First-principles data

Formula  Space group  Case  Method  Electronic DOS in a window of about ±0.4 eV centered on the Fermi energy [states/eV per atom]
hexagonal Hf4Al3  P6/mmm  Y_{Hf} center (14-fold site), 25% Y-doped, under +3% (0001) epitaxial strain  WC  0.665
hexagonal MgV6P4  P-6m2  -  BEEF-vdW  0.858